Computed values

Cd₂GeSiN₄ (space group I-4) by r²SCAN -> CBM effective mass 0.22 m_0
Sr₂AuP (space group R-3m) by GGA-PBEsol -> CBM effective mass 0.21 m_0
Mg₂ZnI₆ (space group C2/m) by rVV10 -> CBM effective mass 0.76 m_0
As₂OS₂ (space group P1) by r2SCAN+D4 -> CBM effective mass 0.32 m_0
Rb4TeSe (space group P4/mmm) by GGA-PBEsol -> CBM effective mass 0.30 m_0
NaCaAsO₄ (space group I-4) by WC -> CBM effective mass 0.55 m_0
Rb₅InC₂O₆F₂ (space group Pm) by HSE (remark: doubtful) -> CBM effective mass 1.10 m_0
CdMgZn₂Te₄ (space group I-4) by r²SCAN -> CBM effective mass 0.13 m_0
K₂Na₄BiAs (space group Pmm2) by r²SCAN (remark: doubtful: the gap is so narrow that the bands may be inverted) -> CBM effective mass 0.08 m_0
Cs2TeI3Cl3 (space group Fmm2) by r²SCAN -> CBM effective mass 0.48 m_0
Na2SiTeO6 (space group R3) by r2SCAN+rVV10 -> CBM effective mass 0.53 m_0
Al₃In₃SbAs₅ (space group Cm) by HSE (remark: doubtful) -> CBM effective mass 0.20 m_0
Cd₄HgS₅ (space group I-4m2) by r²SCAN -> CBM effective mass 0.13 m_0
K₂AsOF₅ (space group I4mm) by r²SCAN -> CBM effective mass 0.80 m_0
Sc₃InYN₅ (space group Imm2) by r2SCAN+SOC -> CBM effective mass 0.34 m_0
NiTa₂O₆ (space group C2/m) by HSE -> CBM effective mass 2.21 m_0